DFT results

- 4H-SiC [P63mc], P on C's site next to Ti on Si's site, 4H polytype, charge 0, spin 1/2, on the quasi-cubic site of C and the quasi-cubic site of Si, about Cs symmetry, nucleus: C with 3 Si at 1.83 to 1.86 Å and 1 Ti at 1.97 Å, 1.97 Å from the atom with the most spin: r2SCAN on HSE06 geometries (remark: not fully relaxed; in a test radical the isotropic part was over 25% off the all-electron value) isotropic ¹³C hyperfine coupling a -9.97 MHz, axial ¹³C hyperfine coupling b (A∥ = a + 2b) 0.56 MHz
- C [Fd-3m, cubic], (C_{i} + Be_{C}) complex, charge -1, spin 1/2, about C1 symmetry, nucleus: C with 2 C at 1.25 to 1.34 Å and 1 Be at 1.59 Å, part of the defect and with the most spin: DD-PBE0 on HSE06 geometries (remark: this charge is never the stable one) isotropic ¹³C hyperfine coupling a 132 MHz, axial ¹³C hyperfine coupling b (A∥ = a + 2b) 71.2 MHz, net spin on the atom (in its Voronoi cell) 0.622 electrons